Q: What does r²SCAN+rVV10 give for the reaction Ca-O + HF → Ca-F + H-O of one molecule with one Ca-O bond in CaMgSi2O6 in non-crystalline form (at one 2.36 Å bond picked as typical, with the attacked Ca bonded to 6 O, and the leaving O to 1 Si, 1 Mg and 1 Ca at angles of 104° and 129° to the bond, in the product) (remark: a learned potential made the glass; other bonds change too; the attacked bond doesn't fully break)?
A: The distance from the attacked Ca to the leaving O is 2.71 Å, the distance from the attacked Ca to the molecule's F is 2.25 Å, the distance from the molecule's F to the transferred H is 3.20 Å and the distance from the leaving O to the transferred H is 1.01 Å.